DFT results

ZrSe5 (space group Cmcm, No. 63), -2.4% [001] uniaxial strain by r2SCAN+D3(BJ)-ATM => energy relative to the unstrained cell 3.573 meV/atom, uniaxial stress, positive in tension -1.834 GPa
ordered In0.2Ga0.8P0.6As0.4 (space group R3m, No. 160) by PET-OMAD-S (machine-learned potential) => formation energy -0.31 eV per atom
ordered Ba0.5Sr0.5Ca2P2 (space group C2/m, No. 12) by AM05 => volume 29.3 Å³ per atom
ordered In0.25Ga0.5Al0.25As (space group Pmm2, No. 25), biaxial ε∥ = +1.6%, (001) plane by r²SCAN (remark: without LO-TO splitting) => highest zone-center phonon frequency 362 cm⁻¹